Simulation summary

r2SCAN run on Sc2CoPt3Si4 (space group P-4m2, no. 115) finished: sizes of spin moments (with spin-orbit coupling, Co) = 0.75 μB
r2SCAN run on PdAgZn4 (space group Cmmm, no. 65) finished: absorption of a small sphere in water (400 to 700 nm) = 22 μm²/μm³, absorption of a small sphere in water (700 to 1350 nm) = 2.4 μm²/μm³
r2SCAN run on CsRu(SO4)2 (space group C2/m, no. 12) finished: electron density of states mass = 17 m_e, effective density of conduction states at 300 K = 1.8e+21 per cm³, distance to the next conduction band of its spin = 1.18 eV, hole mass = 7.6 m_e, hole density of states mass = 7.6 m_e, effective density of valence states at 300 K = 5.2e+20 per cm³
r2SCAN run on Zn7Ga3 (space group P-1, no. 2) finished: plasma frequency = 7.96 eV, rms Fermi velocity = 12.3 ×10⁵ m/s, resistivity times mean free path = 10.2 ×10⁻¹⁶ Ω m², lowest plasma frequency = 6.30 eV, highest plasma frequency = 9.26 eV, resistivity times mean free path along best axis = 7.97 ×10⁻¹⁶ Ω m²